Simulation summary

- CeSi2 [I41/amd]: r2SCAN meta-GGA mean Bader charge on cerium atoms 1.39 e, mean Bader charge on silicon atoms -0.69 e
- Mg3CoRh2Sn3 [P-62m]: r2SCAN meta-GGA net magnetization 0.056 T, degree of spin polarisation at the Fermi energy -10 %
- RbCr3S5 [C2/m]: r²SCAN shifted to the HSE06 gap long-wavelength index of refraction 2.71, high-frequency dielectric constant ε∞ 7.36, real refractive index (589 nm) 3.05, long-wavelength birefringence 0.158, birefringence value (Δn) at λ = 589 nm 0.234, direct absorption edge (α = 1 μm⁻¹) 2.56 eV
- C27H34N6RuSi3 [R3]: r²SCAN+rVV10 calculated bandgap 2.80 eV